{"compound": "4H-silicon carbide", "system": "complex formed by vanadium on the silicon site and a carbon vacancy defect, 4H polytype, charge 0, spin 1/2, on the hexagonal site of C and the hexagonal site of Si, about Cs symmetry, nucleus: V with 3 C at 2.05 Å, part of the defect and with the most spin", "method": "hybrid DFT (HSE06)", "remark": "transition-metal guests' couplings missed their lab check; the orbital term is left out, and may be large", "principal ⁵¹V hyperfine value (smallest in size) [MHz]": -0.13, "principal ⁵¹V hyperfine value (middle in size) [MHz]": -77.1, "principal ⁵¹V hyperfine value (largest in size) [MHz]": -156, "core-polarization part of the isotropic ⁵¹V hyperfine coupling [MHz]": -323}